| Formula | System | Method | Remark | Built-in voltage (top electron barrier minus bottom, at zero displacement field) [V] |
|---|---|---|---|---|
| RuAl/Hf0.5Zr0.5O2/RuAl capacitor (polar Pca2_1 (001) film, (110) electrodes, short-circuited) | 8 cation planes thick, ordered alloy, CsCl-type RuAl strained to fit the film, abrupt single-domain model, polarization counted from cubic fluorite, with 1/2 N added for each outermost cation at its top interface | TASK on r2SCAN+rVV10 geometries | not checked against measurements; such voltages were far off in lab checks, mostly with the wrong sign | -0.09 |
| shorted MIM capacitor with a wurtzite Al0.67Sc0.33N(0001) dielectric and Mo(110) electrodes | 8 cation planes thick, ordered alloy with zigzag chains of the rarer cation, bcc Mo strained to fit the film, abrupt single-domain model, with 1/3 N added for each outermost cation at its top interface | r2SCAN+rVV10 | not checked against measurements; an electrode reconstructed; such voltages were far off in lab checks, mostly with the wrong sign | 0.14 |
| metal-ferroelectric-metal stack of (111)-oriented Pca2_1 Hf0.5Zr0.5O2 and Pt(111) electrodes at zero bias | 6 cation planes thick, ordered alloy, fcc Pt strained to fit the film, abrupt single-domain model, polarization counted from cubic fluorite, with Y in place of all the outermost cations and 1/2 O removed for each outermost cation at its top interface | RPBE on r2SCAN+rVV10 geometries | not checked against measurements; an electrode reconstructed; such voltages were far off in lab checks, mostly with the wrong sign | 0.71 |
| ferroelectric t-PbZr0.5Ti0.5O3(001) (P4mm) between (001)-oriented palladium plates with no voltage across them | 16 cation planes thick, ending in (Zr,Ti)O2 below and PbO above, ordered alloy, fcc Pd strained to fit the film, single domain | r2SCAN+rVV10 | not checked against measurements; sensitive to the k-mesh; sensitive to spin; an interface reacted; such voltages were far off in lab checks, mostly with the wrong sign | 0.73 |